Crystal, Space group, Case, Functional, Remark, D(E) averaged from about 0.4 eV below to about 0.4 eV above E_F [states/eV per atom]
GeSi3C, R3m, "point defect Ga_Si (site 3 of 6), sublattice concentration 1/18", DFT (PBEsol), doubtful: it relaxed to a cell whose proportions differ from the given one's by over 8%, 0.161
hafnium nickel silicide HfNi2Si2, I4/mmm, -, MN12-SX, -, 0.368